Compound  Case  Theory  Remark  Nuclear quadrupole coupling constant C_Q of ⁶⁷Zn [MHz]
non-crystalline Ga-Zn oxide of metal composition Ga:Zn = 1:5  Zn atom (bonded to 5 O at 1.98 to 2.16 Å), undefected host, quenched structure no. 5  LAK on r2SCAN geometries  such values missed their lab check; a learned potential made the glass  28.9
amorphous Ga-Zn oxide (Ga:Zn = 1:2)  Zn atom (bonded to 4 O; 3.98 Å from the defect) at an O vacancy (charge +2; the missing O was bonded to 1 Ga and 2 Zn; nearest metals Zn at 1.8 Å, Ga at 1.9 Å, Zn at 2.2 Å, Ga at 3.1 Å and Zn at 3.4 Å)  LAK on r2SCAN geometries  such values missed their lab check; a learned potential made the glass; includes a lasting rearrangement of the glass  -13.5